Simulation summary

- a free-standing (101) film of 6 cation layers cut from tetragonal (P42/nmc) ZrO2, indexed on a 3.6 × 3.6 × 5.2 Å cell, bare, doped with 2 Y for Zr and 1 O vacancy per 45 Å² cell, dopants in the outermost cation layer: one-shot HSE06 on r2SCAN+rVV10 orbitals and geometries (remark: not checked against measurements; the k-mesh can miss a band edge) ionization potential (IP) at the face nearest the dopants 7.34 eV, ionization energy I of the face farther from the dopants 7.83 eV, EA (surface nearest the dopants) 1.91 eV, E_vac − E_CBM at the far surface 2.39 eV, computed band gap (counting any surface states) 5.4 eV
- OH-terminated amorphous InGaZnO4 (6.9 OH nm⁻²), surface O atom (bonded to Zn and Ga, and to O of the adsorbate; 0.6 Å below the adsorbate-free surface's top heavy atom) beside intact adsorbed O3, at a coverage of 0.86/nm²: HSE06 ΔSCF on r2SCAN+rVV10 geometries (remark: its lab check passed, but had no case like this; one small patch, and a learned potential made the glass; the surface is metastable, as it has a lower form; a bond of the surface opens; less sure, as electrons probably drifted into a level that the hole pulls down) O 1s core-level binding energy (CLBE, from the surface's pre-adsorption vacuum level, aligned to one measured peak) 537.07 eV, binding energy offset of the oxygen 1s photoemission peak from the substrate's own peak 2.53 eV